| Crystal | Symmetry | Case | Functional | Remark | Result |
|---|---|---|---|---|---|
| RuCoNi | C2/m | +3% uniaxial strain along [010] | DFT (PBEsol) | doubtful: two programs disagree under PBEsol | magnetic moment 0.53 μB per atom |
| MoSSe | - | ultrathin sheet | DFT-LDA | doubtful | ionization energy 6.20 eV |
| AlVO₂Se₂ | #65 | fixed AlTaO₂Se₂ cell | DFT (PBEsol) | - | mean distance to the nearest neighbour 2.138 Å; mean distance from the V site to its 4 nearest neighbours 2.076 Å |
| ordered Sn₀.₅Ge₀.₅O₂ | #65 | uniaxially strained by +1.6% along [100] | DFT-LDA | - | lowest optical phonon at the zone centre (negative if imaginary) 124.8 cm⁻¹ |